1. Li4ScNbN4 (P2/m, no. 10): HSE computed lowest direct bandgap 1.935 eV
2. YSc2GaN4 (I4/mmm, no. 139), in the unit cell of YSc2InN4: mBJ computed lowest direct bandgap 1.527 eV